- TaSiC2 in No. 115: MACE-MPA-0 (machine-learned potential) (remark: doubtful: the cell and its end members may not have kept one structure) mixing energy relative to SiC and TaC in the F-43m structure 286.8 meV per atom